Simulation summary

According to r2SCAN+rVV10, NEt3 adsorbed on Co(0001), with a full layer of H in fcc hollows (adsorbed as the whole molecule, 1.19 per square nanometre) has a shortest nonbonded distance from adsorbate H to surface Co of 2.88 Å and a largest change in C-H bond length on adsorption of -0.012 Å.